Computed values

Compound	System	Method	Remark	Potential energy U, with U = 0 for the slab at rest and the projectile infinitely far away [eV]
pristine W(100)	one impact of a neutral 8 eV He atom, incident along the normal, on a line that passes 1.19 Å from W at the top and 1.11 Å from W 1.5 Å below the top, slab at 0 K, at the moment of the greatest force on the projectile	RPBE on r2SCAN geometries	not checked against measurements; one trajectory, not a mean	4.32